DFT results

Q: What does DFT (PBEsol) give for a (100) slab of AlO₄Ta (C2/m) (5.8 Å film)?
A: The nearest-neighbor distance averaged over all atoms is 1.847 Å, the height difference between the highest and lowest nuclei in the film is 4.086 Å and the shortest interatomic distance is 1.799 Å.